DFT results

Crystal & Symmetry & Case & Functional & Remark & Hole mass (harmonic mean over directions) [m_e] \\
\hline
T1-phase NaNbO$_3$ & - & (001)-plane biaxial strain: -1.5% & MS2 & doubtful & 1.769 \\
Mg$_2$HfTiO$_6$ & No. 107 & - & mBJ & doubtful & 2.286 \\